First-principles data

[DFT-r2SCAN] tetragonal NaAlSe2 (space group I4/mcm, #140): net moment = 0.0 μB per atom
[r2SCAN+rVV10] CsKCr3S4 (space group P1) (remark: the magnetic order is undecided): net moment = 0.0 μB per atom